the Hf₂O (011) surface (Pnnm, #58) was studied in DFT (r2SCAN), where its surface formation energy equals 1.9 J/m^2. Within G0W0 with the Wannier-Mott model (from r²SCAN), NaNbN₂ (R3̄m, #166) (remark: estimated for the indirect exciton, with the direct one at 2.02 eV, and with the binding by the Wannier-Mott model) is found to have a theoretical Eg^opt (G0W0+BSE) of 1.76 eV. Within G0W0@r²SCAN (with r²SCAN's spin-orbit coupling added), ordered CdSiAs₀.₅P₁.₅ (C2, #5) is found to have a theoretical minimum direct band gap (G0W0+SOC) of 2.02 eV and a theoretical difference between the direct and fundamental band gaps (G0W0+SOC) of 0.00 eV. the HoZnIn₅ (001) surface (P4/mmm, #123) was studied in r²SCAN+rVV10, where its WF equals 4.3 eV.